Computed values

With r²SCAN, we obtain for the point defect Br_O in cubic scandium oxide a d_NN(Br–O) at q = +5 of 1.75 Å, a distance of the Br atom from the lattice site, charge +5 of 1.81 Å, a d_NN(Br–O) at q = +2 of 2.35 Å, a distance of the Br atom from the lattice site, charge +2 of 0.54 Å, a d_NN(Br–Sc) at q = 0 of 2.42 Å and a distance of the Br atom from the lattice site, charge 0 of 0.37 Å.